DFT results

## NiRhB [F-43m]
r2SCAN meta-GGA results
average Bader charge of Ni: 0.20 e
average Bader charge of Rh: -0.20 e
average Bader charge of B: -0.01 e

## CsAgCdF6 [Imma]
r2SCAN meta-GGA results
energy above hull (E_hull): 72 meV atom⁻¹
cohesion energy: 3.15 eV per atom
ρ_calc: 4.89 g/cm³

## CrZn15 [#187]
r2SCAN meta-GGA results
d_NN(Zn–Zn): 2.67 angstrom
d_NN(Cr–Zn): 2.69 angstrom

## BaMg6 [#62]
r2SCAN meta-GGA results
d_NN(Mg–Mg): 2.96 angstrom
d_NN(Ba–Mg): 3.53 angstrom